Crystal  Symmetry  Method  Work of adhesion Wad on Zn(0001) (r2SCAN) [J/m^2]  Wetting ratio with the zinc (0001) surface calculated using the r²SCAN meta-GGA
ZrTa3C4  #221  r²SCAN  0.91  1.168